- CsSb2O6 (space group Fd-3m): r²SCAN+rVV10 theoretical bandgap 0.00 eV
- MgNiMnF6 (102) (space group P-421m): r²SCAN+U surface energy 0.83 J/m2
- Sn2Te3 (space group R-3m): r²SCAN+rVV10, from the Fermi surface mean plasma frequency 3.84 eV
- Zn2PdO3 (space group P-4m2), temperature: 300: Boltzmann equation in r²SCAN orientationally averaged κ_lat at 300 K from r2SCAN 28.0 W/(m K), lattice thermal conductivity along the least conductive direction at 300 K (BTE, r2SCAN) 18.46 W/(m K), highest-to-lowest directional ratio of lattice thermal conductivity κl at 300 K obtained by solving the BTE with r2SCAN force constants 1.78, mean phonon Γ/ω at 300 K (r2SCAN BTE) 0.65 %, Wigner coherence term as a fraction of the total lattice thermal conductivity at 300 K (r2SCAN, Boltzmann transport) 0.77 %
- GaClF2 (space group Imma), no spin: r²SCAN+rVV10 theoretical Eg (direct) 2.07 eV
- W3MoAl4B4 (space group Pmm2): DFT (r2SCAN) theoretical bandgap 0.00 eV
- AlTiO3 (space group R32): DFT (r2SCAN) mass density 4.29 g/cm³, decomposition energy (negative if stable) 77 meV per atom, cohesive energy Ec 6.52 eV/atom
- TlSn2Br5 (103) (space group I4/mcm): r²SCAN+rVV10 surface energy 0.22 J/m2
- La2Ge2Te (space group R-3m): r²SCAN+rVV10 increase in Raman shift of the highest-energy Raman-allowed mode under a linear compression of 1% 15.3 cm^-1
- Ti2Fe7Al2Si (space group Immm), double counting: fixed, bands: r2scan, kelvin: 600: r²SCAN+DMFT at 600 K with a fixed double counting resistivity change with the assumed scattering rate scaled by 0.1 62 %
- NH4GeBO4 (space group Pna21): r²SCAN, without spin-orbit coupling, over all directions electron effective mass m* 0.51 m_0
- Ir3Ge2Te (space group P212121), no spin: r²SCAN+rVV10 mass density 14.04 g/cm³, cohesive energy Ec 5.72 eV/atom, density of states at the Fermi energy 0.186 per eV per atom
- BaTeF6 (space group Cm): DFT (r2SCAN) net magnetization 0.00 μ_B/atom
- Sr4Ni3O9 (space group P321): r²SCAN+U average volume per atom 12.5 A^3/atom
- TaVO5 (space group P21/c): r²SCAN+U, of the electrons alone, at long wavelengths index of refraction (n) 2.107, birefringence 0.045
- TlBiSe2 (space group P63/mmc): r²SCAN+rVV10 mass density 8.05 g/cm³, decomposition energy (negative if stable) -45 meV per atom, cohesive energy Ec 3.08 eV/atom
- AlTi3N2 (space group P63/mmc): r²SCAN, for the best-conducting or the mean polarisation (remark: above a zero of ε1 at 0.60 eV that is too damped to count) ħω_p of the lowest plasmon (most conductive polarisation or polarisation average) 15.86 eV
- La2MgO4 (111) (space group Pbcm): DFT (r2SCAN) surface energy 0.97 J/m2
- CuPdO2 (space group Pmmm): DFT (r2SCAN) mass density 7.18 g/cm³, decomposition energy (negative if stable) 48 meV per atom, cohesive energy Ec 4.07 eV/atom, density of states at the Fermi energy 0.30 per eV per atom
- Ca7Ge4Cl28 (space group P-1): hybrid DFT (HSE06) theoretical Eg (direct) 5.03 eV
- Lu4CON2 (space group R-3m): DFT (r2SCAN) (remark: the magnetic order is undecided) net magnetization 0.00 μ_B/atom
- Cu3AlTe2I2 (space group P-4m2): Meep, on r²SCAN with the gap of HSE06 wire-grid extinction ratio (ER) at λ = 248 nm 46.7 dB, transmission of the wire grid at 248 nm 38 %
- Y3CuP3 (space group P63/mmc): DFT (r2SCAN) net magnetization 0.00 μ_B/atom
- Y5Ni4AuSnSb4 (space group I-4): DFT (r2SCAN) mass density 7.45 g/cm³, decomposition energy (negative if stable) 41 meV per atom, cohesive energy Ec 4.68 eV/atom
- CsIn3S5 (space group P21/c): r²SCAN+rVV10 mass density 3.90 g/cm³, decomposition energy (negative if stable) 58 meV per atom, cohesive energy Ec 3.61 eV/atom
- LiMgAl6 (space group Fm-3m), spin-orbit: if heavy: linear response in r²SCAN λep (r2SCAN, with any SOC correction) 0.44
- BeSiP2 (space group P-4m2): DFT (r2SCAN) heat of formation -0.44 eV/atom
- CaSe (20-21) (space group P63/mmc): DFT (r2SCAN) surface energy 0.72 J/m2
- Zn11(CN2)10(OH)F (space group Imm2): r²SCAN+rVV10 average volume per atom 12.8 A^3/atom
- rock-salt RbH: DFT (r2SCAN) heat of formation -0.26 eV/atom; vs lab value: formation enthalpy -12 kcal/mol, or -0.26 eV/atom (rock-salt, 298 K)
- TaOBr3 (space group P42/mnm): r²SCAN+rVV10 bulk modulus 27 GPa
- Fe3Ni (space group Pm-3n): phonons alone in PBEsol, with the spins held in order, at 300 K phonon-limited electrical resistivity at 300 K 13.16 micro-ohm cm, phonon-limited electron mean free path at 300 K 13.3 nm